DFT results

In₃Ru₇ [C2/m, #12] / PBEsol / volume per atom: 15.2 Å^3/atom
Ga₅InHg₂Sr₂ [C2, #5] / r2SCAN+SOC / volume per atom: 23.1 Å^3/atom